Simulation summary

DFT (r2SCAN) predicts that a Si vacancy near the interface of SiO2 on Si0.75Ge0.25(001) strained to Si (0.9 Å into the Si0.75Ge0.25 from interface 1, at a site bonded to 2 O + 2 Si) (remark: one site in one model; the defect moves or rebonds away from this site; includes a wider rearrangement of the stack; not converged with the cell's size; the same calculation in HSE06 missed its lab check) has a trap energy ET − EV for the 0/-1 transition, with respect to the Si0.75Ge0.25 valence band of 0.45 eV.